Computed values

reaction Mo(CH2CHCH2)Cp(CO)2* + O* → Mo(cyclo[CCHCHCHCH])(CH2CHCH2)(CO)2* + OH* on Mo(321); RPBE//rev-vdW-DF2 (remark: the barrier may be far too high, as the path may not begin at the reactant's lowest pose); E_act vs. separately adsorbed reactants: 3.07 eV
H*-assisted removal of one ligand from Ru(acac)2* as Hacac* to leave Ru(acac)* on Ru(0001), Hacac: acetylacetone (enol), acac: acetylacetonate; r2SCAN+rVV10//rev-vdW-DF2 (remark: the same calculation in rev-vdW-DF2 missed its lab check; the saddle is only one stage's, and another may be higher; DFT didn't follow the whole path); E_act vs. separately adsorbed reactants: 2.18 eV